| compound | space group | case | method | Gd IS (vs. SmPd3 source) [mm/s] | Mössbauer quadrupole coupling of gadolinium [mm/s] | EFG tensor eigenvalue V_zz for Gd [×10²¹ V/m²] | gadolinium electric field gradient (EFG) asymmetry parameter |
|---|---|---|---|---|---|---|---|
| GdFe2GeP | I4mm, tetragonal | 155Gd Mössbauer spectroscopy | r²SCAN | 0.58 | -3.32 | -7.54 | 0.35 |